Simulation summary

Compound & Symmetry & Theory & Heat of formation [eV atom⁻¹] \\
\hline
orthorhombic Hf2Zn3 & Cmcm, orthorhombic & DFT (r2SCAN) & -0.2 \\
MnSn2O6 & P42/mnm & hybrid DFT (HSE06) & -1.6 \\
CdInSbTe & R3m & r2SCAN+rVV10 & -0.3 \\
Cu3Au-type MnZn3 & - & DFT (r2SCAN) & -0.1 \\
monoclinic LaV3O9 & P2_1/m, monoclinic & DFT (r2SCAN) & -2.8 \\
Ti4Cd3 & I4/mmm & DFT (r2SCAN) & -0.1 \\
Zn2VO4 & P4122 & r2SCAN+rVV10 & -2.1 \\
orthorhombic Cu2ZnGeTe2S2 & Fmm2, orthorhombic & r2SCAN+rVV10 & -0.3 \\
orthorhombic Ca2Pt3Si5 & Ibam, orthorhombic & DFT (r2SCAN) & -0.9 \\
BiIn2Te3 & P-3m1 & r2SCAN+rVV10 & -0.3 \\
tetragonal Ir2NbAl & P4/mmm, tetragonal & DFT (r2SCAN) & -0.9 \\
rhombohedral Li3YIn4 & R32, rhombohedral & r2SCAN+rVV10 & -0.4 \\